Crystal	System	Theory	Remark	Harmonic freq. (intensity-weighted avg.) [1/cm]
clean Si(001)-2×1	band of the Si-H stretch of SiH2 bonded to C and Ge (2 modes per cell) at the reacting site after the step SiH3CH3(g) → SiH2CH3* + H* (at the two atoms of one dimer (bare Si and bare Ge)), 2.4 nm² cell	rev-vdW-DF2	the product may have lower forms	2112